| compound | system | theory | remark | result |
|---|---|---|---|---|
| N-covered Mo(100) at a coverage of 15.2 N atoms/nm², starting from the clean surface | 0.79 nm² cell | r²SCAN+rVV10 | a rebuilt layer, which a real surface needn't reach; r2SCAN+rVV10's magnetism here may be an artefact | mean Bader charge (added N bonded to 3 Mo) -1.33 e; mean N-Mo bond length (added N bonded to 3 Mo) 2.032 Å |
| Al2SiO5 on GaN(0001) | N atom (bonded to 1 H at 1.02 Å and 3 Ga at 1.94 to 1.96 Å; 1.0 Å into the GaN from the interface at the N face (000-1) of GaN) in a stack | HSE06 | one small model of the interface | intrinsic-atomic-orbital (IAO) charge of N (ground state) -0.82 e |
| H/Si(100)-(2×1) at one H per dimer atom | GeCl4 adsorbed, 1.18 nm² cell | transition-state theory on HSE06-D3(BJ)//r²SCAN+rVV10 | not checked against measurements | log10 of the rate constant of molecular desorption in s⁻¹ (150 °C) 11.3; log10 of the rate constant of molecular desorption in s⁻¹ (250 °C) 12.2; log10 of the rate constant of molecular desorption in s⁻¹ (350 °C) 12.8; log10 of the rate constant of molecular desorption in s⁻¹ (450 °C) 13.1 |
| gas-phase reaction CH3I → CH3 + I | - | r²SCAN-D4//PBE0-D3(BJ) | - | reaction enthalpy at 298 K 215.7 kJ/mol |